When the neutral V_Hf defect (site 1 of 3) in Hf₃O₈W (P2) (relative to the pure elements, supercell of 24 atoms) is calculated with HSE06 (remark: doubtful: it includes the strain energy of another functional's geometry), the E_f is 3.3 eV. We ran r2SCAN+SOC on a neutral Zr vacancy in ZrInSn (Cmcm) (36-atom cell, from the pure elements) (remark: doubtful: it includes the strain energy of another functional's geometry) and found that its E_f is 2.0 eV. When the neutral Znᵢ defect in Ba₂Sn₃Zn₆ (P31m) (relative to the pure elements, supercell of 33 atoms) is calculated with r2SCAN, the E_f is 0.2 eV. We ran r2SCAN+rVV10 on the neutral V_S defect (site 2 of 4) in AsAuS₄ (P-1) (relative to the pure elements, supercell of 36 atoms) and found that its E_f is 1.2 eV. When the neutral P_As defect (site 1 of 5) in As₅Ga₆InP₂ (Imm2) (relative to the pure elements, supercell of 28 atoms) is calculated with HSE06 (remark: doubtful: it includes the strain energy of another functional's geometry), the E_f is -0.1 eV. When the neutral Nᵢ defect in CHf₄N₄Ti (I4/m) (relative to the pure elements, supercell of 30 atoms) is calculated with PBEsol, the E_f is 2.7 eV. We ran rVV10 on the neutral V_S defect (site 4 of 5) in Pt₄S₁₀Sn (C2/m) (relative to the pure elements, supercell of 30 atoms) and found that its E_f is 2.0 eV. We ran r2SCAN+rVV10 on the neutral Hᵢ defect in CdK₂O₄Pb (P2/m) (relative to the pure elements, supercell of 32 atoms) (remark: doubtful: it includes the strain energy of another functional's geometry) and found that its E_f is 0.0 eV. We ran PBEsol on a neutral Ag vacancy (site 2 of 2) in Ag3Ni3TeO8 (C2/m) (30-atom cell, from the pure elements) and found that its E_f is 0.0 eV. When the neutral Nᵢ defect in C₂InSSc₄ (P-6m2) (relative to the pure elements, supercell of 32 atoms) is calculated with r2SCAN+rVV10, the E_f is -0.5 eV. When the neutral Nbᵢ defect in CNb₁₀Si₆ (P-31m) (relative to the pure elements, supercell of 34 atoms) is calculated with optB88-vdW (remark: doubtful: it includes the strain energy of another functional's geometry), the E_f is 5.1 eV. We ran HSE06 on a neutral Pb-on-S antisite in Pb5S2Se3 (C2/m) (30-atom cell, from the pure elements) (remark: doubtful: it includes the strain energy of another functional's geometry) and found that its E_f is 3.4 eV. When the neutral Sb_Ga defect (next to 2 P and 2 Sb) in Ga₃In₃P₂Sb₄ (Cm) (relative to the pure elements, supercell of 36 atoms) is calculated with optB88-vdW (remark: doubtful: it includes the strain energy of another functional's geometry), the E_f is 1.1 eV. When the neutral V_Fe defect in FeNi₂ (P-3m1) (Fe-rich case, periodic cell with 27 atoms) is calculated with PBEsol, the E_f is 1.8 eV. We ran PET-OMat-S (machine-learned potential) on the neutral V_Co defect in Co₄HfY (F-43m) (relative to the pure elements, supercell of 24 atoms) and found that its E_f is 1.7 eV. We ran MS1 on the neutral V_O defect (next to 1 Mg and 3 Zn) in MgO₂Zn (P6₃mc) (relative to the pure elements, supercell of 32 atoms) (remark: doubtful: it includes the strain energy of another functional's geometry) and found that its E_f is 4.4 eV. We ran rev-vdW-DF2 on a neutral In-on-Au antisite (next to 6 Au, 1 In, 3 Mg and 4 Sc) in MgSc2Au4In (R-3m) (32-atom cell, from the pure elements) (remark: doubtful: it includes the strain energy of another functional's geometry) and found that its E_f is 0.9 eV. When a neutral Ni vacancy in SrNi2Si (Pmmn) (32-atom cell, from the pure elements) is calculated with PBEsol, the E_f is 1.2 eV. When a neutral Mg-on-Zn antisite in MgPd2Zn (I4/mmm) (32-atom cell, from the pure elements) is calculated with r2SCAN+SOC (remark: doubtful: it includes the strain energy of another functional's geometry), the E_f is -0.2 eV. We ran N12 on a neutral F vacancy (site 1 of 3) in a sheet of In3SeF7 (33-atom cell, from the pure elements) (remark: doubtful: it includes the strain energy of another functional's geometry) and found that its E_f is 4.5 eV. When a neutral Cd vacancy (site 1 of 3) in Cd5Se3Te2 (I-4m2) (30-atom cell, from the pure elements) is calculated with BEEF-vdW (remark: doubtful: it includes the strain energy of another functional's geometry), the E_f is 1.9 eV. When a neutral Au-on-Pd antisite in PdAu2Ag5 (Pbam) (32-atom cell, from the pure elements) is calculated with PBEsol, the E_f is 0.2 eV. When the neutral V_Al defect in AgAlGeS₄ (I-4) (relative to the pure elements, supercell of 35 atoms) is calculated with SCAN+rVV10 (remark: doubtful: it includes the strain energy of another functional's geometry), the E_f is 6.5 eV. When a neutral V vacancy in TiV2 (Fd-3m) (24-atom cell, Ti-rich) is calculated with PET-MAD-S 1.6 (machine-learned potential), the E_f is 2.0 eV.